First-principles data

alpha-aluminium oxide (R-3c, rhombohedral), scandium on the aluminum site (Sc_{Al}), charge +1, spin 1/2, about C1 symmetry, nucleus: Sc with 6 O at 1.98 to 2.12 Å, part of the defect, 4.29 Å from the atom with the most spin / PBEsol on HSE06 geometries (remark: not checked against measurements) / quadrupole coupling eQVzz/h of ⁴⁵Sc: -18.2 MHz
4H-carborundum, scandium–chlorine complex (Sc_{Si}–Cl_{C}), 4H polytype, charge +1, spin 1/2, on the quasi-cubic site of C and the quasi-cubic site of Si, about Cs symmetry, nucleus: Sc with 4 C at 2.06 to 2.36 Å and 1 Cl at 2.49 Å, part of the defect, 4.11 Å from the atom with the most spin / PBEsol on HSE06 geometries (remark: not checked against measurements) / quadrupole coupling eQVzz/h of ⁴⁵Sc: -43.5 MHz
magnesia (Fm-3m, cubic), titanium–scandium complex (Ti_{Mg}–Sc_{Mg}), charge 0, spin 3/2, about C2v symmetry, nucleus: Sc with 6 O at 2.12 to 2.22 Å, part of the defect, 2.71 Å from the atom with the most spin / HSE (remark: not checked against measurements) / quadrupole coupling eQVzz/h of ⁴⁵Sc: 1.82 MHz / field-gradient asymmetry η: 0.77
baddeleyite-type hafnium dioxide, scandium–carbon complex (Sc_{Hf}–C_{O}), charge 0, spin 1/2, on the O site with 3 Hf at a mean 2.08 Å, about C1 symmetry, nucleus: Sc with 6 O at 2.11 to 2.22 Å and 1 C at 2.29 Å, part of the defect, 2.29 Å from the atom with the most spin / DD-PBE0 on HSE06 geometries (remark: not checked against measurements) / quadrupole coupling eQVzz/h of ⁴⁵Sc: -8.86 MHz
wurtzite gallium(III) nitride (P63mc, hexagonal), scandium–iron complex (Sc_{Ga}–Fe_{Ga}), charge 0, spin 5/2, about C1 symmetry, nucleus: Sc with 4 N at 2.05 to 2.07 Å, part of the defect, 3.21 Å from the atom with the most spin / HSE (remark: not checked against measurements) / quadrupole coupling eQVzz/h of ⁴⁵Sc: -5.37 MHz / field-gradient asymmetry η: 0.19